Calculated properties

monoclinic ordered Zn₀.₅Cd₀.₅S₀.₂₅Se₀.₂₅Te₀.₅ (Pm)
functional: GGA-PBEsol
mixing energy relative to Cd₄SSeTe₂ and Zn₄SSeTe₂ in the R3m structure: 11.50 meV atom⁻¹